We ran r2SCAN+rVV10 on one Hf atom on free-standing monolayer 1H-MoSe2 with one Se vacancy in the upper face (where it lands from above) (remark: this method missed its lab check) and found that its height above the sheet's mid-plane is 1.92 Å.
We ran PBEsol on HSE06 geometries on the F–H complex (F_O–H_i) in baddeleyite (zirconia) (charge +1, spin 1/2, on the O site with 3 Zr at a mean 2.09 Å, about C1 symmetry, nucleus: Zr with 7 O at 2.07 to 2.31 Å, 3.31 Å from the atom with the most spin) (remark: this charge is never the stable one) and found that its net spin on the atom (in its Voronoi cell) is 0.066 electrons.
We ran ωB97M-V/SMD//B3LYP-D4 on the first transition state in the aqueous oxidation of the Si-H bond of Si(OSiH3)(SiH3)(OH)-H (a cluster model of silicon with oxygen) by H2O2 (3 further explicit waters, etchant at 1 mol/L, multistep oxidation; at this point: Si-O forms and H transfer) and found that its Si-H Wiberg bond order (bond to the leaving group) is 0.85, its intrinsic atomic orbital charge on the central Si is 1.23 e, its intrinsic atomic orbital charge on the leaving H is -0.22 e and its Si-O Wiberg bond order (forming bond) is 0.37.
When V_O in amorphous In-Ga-O (In:Ga = 1:1 at. ratio) (180-atom supercell, sample 5) is calculated with HSE06 + transition-state theory with r2SCAN prefactors (remark: a learned potential made the glass; not checked against measurements), the log10 of the defect's diffusivity in cm²/s (charge +2, at 100 °C) is -14.5, the log10 of the defect's diffusivity in cm²/s (charge +2, at 200 °C) is -11.9, the log10 of the defect's diffusivity in cm²/s (charge +2, at 300 °C) is -10.1 and the log10 of the defect's diffusivity in cm²/s (charge +2, at 400 °C) is -8.9.
We ran ωB97M-V/C-PCM//B3LYP-D4 on the HF-assisted hydrolysis of the Si–F bond in Si(OH)2F-F in aqueous solution (explicit solvation by 3 further H2O, 1 mol dm⁻³ etchant, by an associative mechanism) (remark: this method missed its lab check; the change with temperature is unreliable) and found that its log10 of the Eyring rate per bond in s⁻¹ (80 °C, 1 mol/L of etchant) is 0.9.
When the reaction HCN* → CN* + H* on Si-terminated ZrSi2(021) (axes c < a < b) is calculated with harmonic transition-state theory on rev-vdW-DF2 (remark: this method missed its lab check on barriers; the surface itself rearranges), the log10 of the forward rate constant in s⁻¹ (200 °C) is 1.5, the log10 of the forward rate constant in s⁻¹ (300 °C) is 3.6, the log10 of the forward rate constant in s⁻¹ (400 °C) is 5.1, the log10 of the backward rate constant in s⁻¹ (300 °C, per site at unit coverages) is 1.1 and the log10 of the reaction probability per collision from the gas (300 °C) is 0.0.
When gaseous TeHPh (name: hydrido(phenyl)tellurium) is calculated with PBE0-D3(BJ)//ωB97X-D3(BJ) (remark: not checked against measurements), the vertical ionization energy is 8.22 eV and the adiabatic ionization energy is 7.73 eV.
When the gas-phase reaction GaMe(OMe)2 → GaMe(OMe) + OMe is calculated with a collision-limit estimate on CCSD(T)//PBE0-D3(BJ) (remark: not checked against measurements), the log10 of an upper bound on the high-pressure rate constant in s⁻¹ (200 °C) is -24.0, the log10 of an upper bound on the high-pressure rate constant in s⁻¹ (300 °C) is -16.5 and the log10 of an upper bound on the high-pressure rate constant in s⁻¹ (400 °C) is -11.2.
We ran r2SCAN on an O atom (bonded to 4 In; to 3 In without the defect; 3.57 Å from the defect) at an O vacancy holding two H (charge +2; as one H on metal and a hydroxyl; the missing O was bonded to 3 In and 1 Ga; nearest metals Ga at 1.8 Å, In at 2.3 Å, In at 2.3 Å, In at 2.3 Å and In at 3.5 Å) in amorphous In-Ga-Zn oxide (In:Ga:Zn = 5:1:3) (remark: not checked against measurements; a learned potential made the glass; without the cell's charged background, about 0.2 eV higher per unit of positive charge; with the core hole its sign may differ) and found that its initial-state O 1s binding-energy shift (relative to its element's mean in the defect-free film) is 0.01 eV and its initial-state O 1s binding-energy shift (relative to the same atom without the defect) is 0.02 eV.
We ran ωB97M(2)//PBE0-D3(BJ) on the gas-phase reaction PH2(OMe) → PH3 + HCHO (remark: not checked against measurements) and found that its reaction enthalpy at 298 K is 81.5 kJ/mol.
We ran r2SCAN+rVV10 on rev-vdW-DF2 geometries on one indium atom on an unsupported 1H-TaS2 monolayer with a pair of sulfur vacancies stacked directly above one another in the two faces (remark: this method missed its lab check; noisy, as this method makes the sheet falsely magnetic) and found that its binding energy (at its deepest site, against the free atom, positive if bound) is 3.02 eV, its energy relative to the free atom (at the transition state for passing through) is -0.79 eV, its energy relative to an adatom on the pristine sheet (at its deepest site) is 0.01 eV and its energy relative to an adatom on the pristine sheet (at the transition state for passing through) is 2.25 eV.
When monolayer MoSSe (Se-Mo-S from bottom to top) on monolayer WSe2 with AbA CbC stacking (stacking listed bottom to top, anions in uppercase, layers strained to a common in-plane lattice constant) is calculated with r2SCAN+rVV10 (remark: not checked against measurements), the valence band maximum relative to the vacuum above (at Γ) is -6.030 eV, the share of the valence band maximum on layer 1 from the bottom is 26 %, the share of the valence band maximum on layer 2 from the bottom is 74 %, the conduction band minimum relative to the vacuum above (at K) is -4.731 eV, the share of the conduction band minimum on layer 1 from the bottom is 0.00 % and the share of the conduction band minimum on layer 2 from the bottom is 100 %.
We ran ωB97M-V//PBE0-D3(BJ) on the gas-phase reaction Si(CF3)4 → Si(CF3)3 + CF3 and found that its bond dissociation enthalpy at 298 K is 353.9 kJ/mol, its Gibbs energy of reaction at 298 K and 1 bar is 294 kJ/mol, its Gibbs energy of reaction at 500 K and 1 bar is 251 kJ/mol and its Gibbs energy of reaction at 700 K and 1 bar is 208 kJ/mol.
We ran ωB97M-V without VV10//ωB97X-D3(BJ) on gaseous SnMe(vinyl) (name: methyl(vinyl)tin) (remark: not checked against measurements) and found that its mean static electronic polarizability is 12.9 Å³.
When the reaction SiHOCH3* → CH3O* + SiH* on Si-terminated TaSi2(10-12) is calculated with optB88-vdW//rev-vdW-DF2 (remark: not checked against measurements; the surface itself rearranges), the reaction energy (each species adsorbed separately) is -0.26 eV.
When O in place of one Ru atom 3.0 Å below the Ru(10-10) surface (O relaxes off the site) is calculated with r2SCAN+rVV10 on rescaled rev-vdW-DF2 geometries (remark: the same calculation in rev-vdW-DF2 missed its lab check on pure metals), the substitution energy (O taken from gaseous H2O minus H2, Ru returned to solid Ru) is 3.76 eV and the segregation energy (from the like site 4.6 Å deep, negative if this site is favored) is -0.04 eV.
We ran ωB97X-D3(BJ) on the transition state of the gas-phase protolysis CoCp(CO)2 + N2H4 → Co(NH2NH)(CO)2 + CpH (singlet path) and found that its magnitude of the imaginary frequency is 1391 cm-1 and its total Hirshfeld charge on the first reactant's atoms is -0.33 e.
We ran HISS on a near-interface O vacancy with 2 N substituted for 2 O beside it, for amorphous Al2O3 on amorphous InGa3Zn2O8 (depth in a-InGa3Zn2O8 = 0.3 Å, relative to interface 1) (remark: one site in one model; a metastable level in HSE06; includes a wider rearrangement of the stack; the same calculation in HSE06 missed its lab check) and found that its transition level above valence band of amorphous InGa3Zn2O8 (+3/+2) is 3.34 eV and its transition level above valence band of amorphous InGa3Zn2O8 (+2/+1) is 2.08 eV.
We ran r2SCAN on a Zn atom (neighbours O at 1.90, 2.00 and 2.00 Å; nearest metal Zn at 2.84 Å; 1.88 Å from the defect) at an O vacancy (charge +1; the missing O was bonded to 1 Ga and 3 Zn; nearest metals Zn at 1.7 Å, Zn at 1.9 Å, Zn at 2.2 Å, Zn at 2.9 Å and Ga at 2.9 Å) in amorphous In-Ga-Zn oxide (In:Ga:Zn = 1:3:6) (remark: a learned potential made the glass; this form is never the stable one in HSE06) and found that its net s spin on the atom (in its PAW sphere) is 0.023 electrons, its net p spin on the atom (in its PAW sphere) is 0.025 electrons and its net d spin on the atom (in its PAW sphere) is 0.010 electrons.
When dissociative electron attachment to gas-phase TeO(OH)2 forming OH⁻ and TeO(OH) is calculated with PBE0-D3(BJ)//ωB97X-D3(BJ) (remark: not checked against measurements), the thermochemical threshold energy at 0 K is 1.48 eV.
When the aqueous cleavage of the Si-O bond of Si(OCH3)2(CH2OC(O)(CH2CH2CH3))-OCH3 by OH⁻ (explicit solvation by 3 further H2O, 1 mol dm⁻³ etchant, by an associative mechanism) is calculated with ωB97M-V/SMD//B3LYP-D4 (remark: this method missed its lab check; the change with temperature is unreliable), the Gibbs energy barrier at 80 °C (largest rise from the reactants or any minimum reached first) is 71.3 kJ/mol and the log10 of the Eyring rate per bond in s⁻¹ (80 °C, 1 mol/L of etchant) is 2.3.
We ran PBE0-D3(BJ)/SMD//B3LYP-D4 with 12 explicit outer waters on the aqueous equilibrium [Ge(OH)5]⁻ + H2O2 ⇌ [Ge(HO2)(OH)4]⁻ + H2O (ligand, in any protonation state: peroxide) (remark: not checked against measurements, and ωB97M-V/SMD's mean absolute error on binding constants is 1.8 log units) and found that its log10 of the equilibrium constant at 25 °C is 2.2.
When one H2 molecule in a-Si:H with C_H = 10 at.% (simulation cell: H12Si108) (passing through one cell's bottleneck, a ring of 7 Si, centre 1.97 Å from the closest atom of the undisturbed matrix, closest approach of H to Si 1.94 Å) is calculated with r2SCAN+rVV10 (remark: not checked against measurements; a learned potential made the glass; for the intact gas, which may also react with the glass), the barrier to permeation (highest point of the easiest path through the glass, relative to the free gas) is 1.60 eV, the barrier to diffusion (highest point of the easiest path through the glass, relative to the lowest site) is 1.67 eV and the zero-point correction to the barrier to permeation is 0.11 eV.
We ran r2SCAN+rVV10 on SiCl4 on the aminated (001) surface of monoclinic HfO2, carrying 3.8 bridging NH2 and 3.8 bridging OH groups per nm² (intact molecule, surface coverage 0.95 nm^-2) (remark: the surface is metastable, as it has a lower form) and found that its net Bader charge on the adsorbate is 0.05 e and its vacuum level shift on adsorption is 0.96 eV.